Calculated properties

[r2SCAN on HSE06 geometries] HfO2 [#29], Sr_Hf–Ta_Hf, charge -2, spin 1/2, about C1 symmetry, nucleus: O with 3 Hf at 2.12 to 2.28 Å and 1 Ta at 2.15 Å, 2.15 Å from the atom with the most spin (remark: the electron may be partly the host's own; in a test radical the isotropic part was over 25% off the all-electron value): ¹⁷O isotropic hyperfine coupling constant = -2.42 MHz, ¹⁷O anisotropic hfi parameter (A∥ − a)/2 = -3.14 MHz
[r2SCAN+rVV10] SiO2(101) (α-cristobalite, 4.9 single silanols/nm²), band of the C-C stretch of CH bonded to two C (mixed with the bend of CH bonded to two C; the 3rd highest in wavenumber of 4 such; one mode per cell) at the reacting site after the step O-H* + SiPh(OMe)3 → O-SiPh(OMe)2* + MeOH, in-plane cell area of 1.6 nm² (remark: not checked against measurements; the product may have lower forms): infrared intensity per cell for polarization perpendicular to the surface = 0.8 km/mol
[rev-vdW-DF2] the reaction Mo(CH2CHCHCH2)3* → Mo(CH2CHCHCH2)2(CH2CHCCH2)* + H* on Mo(110) (remark: this method puts whole depositions too far uphill): reaction energy for separately adsorbed reactants and products = -0.17 eV
[PBEsol ΔSCF on r2SCAN+rVV10 geometries] GaN(10-10), with one NH2 on each top Ga and one H on each top N, N atom (in CH5GaN; bonded to 2 H and Ga; accepting 2 H bonds from N) of the adsorbed product of the step N-GaMe2* + NH3 → N-GaMe(NH2)* + CH4 (earlier: GaMe3 binds at N-H and loses Me as CH4), coverage 1.01 per nm² (remark: its lab check passed, but had no case like this; the product may have lower forms): N 1s BE (vs. E_vac of the adsorbate-free surface, one-point calibration to experiment) = 402.07 eV, N 1s binding energy shift relative to the substrate peak = 0.83 eV